Simulation summary

Calculations on O vacancy in low-density a-InGaZnO4 (density 5.24 g/cm³) (number of atoms: 168, sample index: 1, Fermi level: CBM, reference: ½O2) with r2SCAN (remark: a learned potential made the glass; not checked against measurements) yield an E_f at the most stable site (q = +2) of 2.41 eV and an E_f at the most stable site (q = 0) of 2.60 eV.